Within HSE06, Ru3Al2Si (space group P4/mmm) is found to have a theoretical band gap of 0.00 eV.
Within r2SCAN, AsCl2Br (space group P1, No. 1) (at 8 gigapascals) is found to have a theoretical band gap of 1.70 eV.
Within DD-r2SCANH, Al5InAs3P3 (space group P3m1, No. 156) (biaxial ε∥ = -3%, (0001) plane) is found to have a theoretical band gap of 1.08 eV.
ordered Cd0.25Hg0.25Zn0.5Se (space group P-42m, No. 111) was studied in DD-RSH-CAM, where its theoretical band gap equals 1.61 eV.
Pb7S5SeTe (space group R3m) was studied in PBEsol, where its theoretical band gap equals 0.26 eV.
SnCa2S3 (space group P-3m1, No. 164) was studied in optB88-vdW, where its theoretical band gap equals 1.83 eV.
Within HSE06, Ga5P2AsSb2 (space group R3m) is found to have a theoretical band gap of 0.28 eV.
Bi2Mg4AsPO12 (space group Amm2, No. 38) was studied in SOGGA, where its theoretical band gap equals 3.51 eV.
SbScS2Te (space group Cm, No. 8) was studied in HSE06+D3(BJ), where its theoretical band gap equals 1.28 eV.
Within HSE06, AlScCO (space group P63mc, No. 186) is found to have a theoretical band gap of 2.17 eV.
Within DD-RSH-CAM, C2ClNO (space group P-1, No. 2) (at 1.5 gigapascals) is found to have a theoretical band gap of 7.12 eV.
Within MS0, ordered In0.25Al0.5Ga0.25As0.5Sb0.5 (space group Pm, No. 6) (+1.5% (010) biaxial strain, out-of-plane dimension fixed) is found to have a theoretical band gap of 0.29 eV.
Within RS-DDH, ordered InTa0.5Nb0.5O4 (space group P2, No. 3) is found to have a theoretical band gap of 5.45 eV.
Within HSE06, ordered Mg0.2Cd0.4Hg0.4Se (space group Imm2, No. 44) (same cell size and shape as MgCd2Hg2S5) is found to have a theoretical band gap of 1.29 eV.
Ti3Se2S4 (space group C2/m) (at 2 GPa) was studied in HSE06+D3(BJ), where its theoretical band gap equals 0.00 eV.
Within DD-r2SCANH, BaMg2O3 (space group Immm) is found to have a theoretical band gap of 6.05 eV.
Within r2SCAN+D3(BJ), MgCaAsCl (space group R-3m, No. 166) (at 3 gigapascals) is found to have a theoretical band gap of 2.32 eV.
Within HSE06, ordered HfSi0.75Ge0.25 (space group Pmm2, No. 25) is found to have a theoretical band gap of 0.00 eV.
Ge (space group P42/mnm, No. 136) was studied in PBEsol, where its theoretical band gap equals 0.86 eV.
BaGeAs2O8 (space group C2/m, No. 12) (biaxial ε∥ = +0.5%, (001) plane) was studied in HSE06, where its theoretical band gap equals 5.07 eV.
RbKCaSnO4 (space group P2/m) was studied in PBEsol, where its theoretical band gap equals 2.14 eV.
ordered Ba0.25Sr0.75HfO3 (space group P4/mmm, No. 123) was studied in HSE12s, where its theoretical band gap equals 5.52 eV.
zinc blende InSb (at 3 gigapascals) was studied in HSE06, where its theoretical band gap equals 0.69 eV. In experiments on InSb (zincblende, F-43m) at ambient pressure, the band gap is 0.18 eV (298 K).
Within r2SCAN50, wurtzite AlP (space group P63mc, No. 186) (+1.6% (0001) biaxial strain, out-of-plane dimension fixed) is found to have a theoretical band gap of 4.85 eV. Measurements on unstrained AlP (zincblende, F-43m) find a band gap of 2.43 eV (300 K, indirect).